r²SCAN predicts that O4PdZn2 (P4_122) has a distance to the next valence band of 0.00 eV.